HfZrTiGeO<sub>8</sub> (I-4), -0.75% uniaxial strain along [001] by DFT-PBEsol → strain energy per atom 0.587 meV/atom, σ (uniaxial, tension positive) -2.147 GPa
Li<sub>2</sub>PbGeS<sub>4</sub> (I-4) by PBE+D3(BJ) → average volume per atom 23.5 Å3/atom
SrSnNCl (R3m) by PET-MAD-S 1.6 (machine-learned potential) → Hill shear modulus 6.39 GPa, polycrystalline Young's modulus (Hill) 17.62 GPa, C<sub>11</sub> 57.66 GPa, C<sub>12</sub> 50.61 GPa, C<sub>13</sub> 6.93 GPa, C<sub>33</sub> 22.48 GPa
TaNbMo2P4 (Amm2), +1.5% biaxial strain in the (001) plane by DFT-PBE → density of states N(E) averaged over approximately E<sub>F</sub> ± 0.2 eV 0.499 states/eV per atom, strain energy per atom 8.193 meV/atom, average in-plane stress (σ<sub>xx</sub> + σ<sub>yy</sub>)/2 (tensile > 0) 5.779 GPa